Computed values

Within DFT (PBEsol), a Mg$_{\mathrm{Si}}$ center in 3C-silicon carbide (space group F$\bar{4}$3m, cubic) (charge state -2) is found to have a distance from Mg to C (the 4 nearest C) of 2.07 Å and a stretching force constant between Mg and C (the 4 nearest C) of 7.5 eV/Å².